Simulation summary

## Ge_2Si≡Ge• centre near the interface of SiO2 on relaxed Si0.25Ge0.75(001), 0.5 Å into the Si0.25Ge0.75 from interface 2, total charge 0, reaction: Ge-H + H2O → Ge-OH + H2
DFT-HSE06 results
remark: one path at one site in one model; not checked against measurements
IS energy vs. isolated neutral passivated site + H2O(g): -0.04 eV
transition-state energy ETS referenced to the isolated neutral passivated dangling bond and H2O(g): 1.94 eV

## threefold-coordinated As with a dangling bond (bonded to one Al, one Ga and one In) near the interface of Al2O3 on As-terminated (001) In0.5Ga0.5As, 1.1 Å into the In0.5Ga0.5As from interface 1, the upper As-terminated (001) face of In0.5Ga0.5As against Al2O3, total charge 0, reaction: As-H + H2O → As-OH + H2
HISS results
remark: one path at one site in one model; an end point may not be fully relaxed; may include a change elsewhere in the stack; not checked against measurements
IS energy vs. isolated neutral passivated site + H2O(g): 0.16 eV

## near-interface Si dangling bond with three Si back-bonds at HfSiO4/Si(001), 0.5 Å into the Si from interface 2, the lower (001) face of Si against HfSiO4, total charge 0, reaction: Si-Cl + H2O → Si-OH + HCl
r²SCAN+rVV10 results
remark: one path at one site in one model; not checked against measurements
IS energy vs. isolated neutral passivated site + H2O(g): -0.94 eV
product-state energy referenced to the isolated neutral passivated defect and gaseous H2O: 0.45 eV